crystal & symmetry & method & remark & result \\
\hline
La3Ni2Ge2 & Immm & r2SCAN & metallic, and in good metals electrons carry most of the heat & bulk-to-shear modulus ratio 3.24; speed of sound (longitudinal) 3.83 km s⁻¹; transverse acoustic velocity 1.79 km s⁻¹; v_m 2.02 km s⁻¹; Debye characteristic temperature 209 K; glass limit of κ_lat 0.50 W/m-K \\
YAuSe₂ & Ama2, #40 & r2SCAN with spin–orbit coupling & - & energy separation of the spin-split valence bands 35 meV; linear-in-k valence-band spin-splitting parameter 0.36 eV Å; magnitude of the conduction-band spin splitting 120 meV \\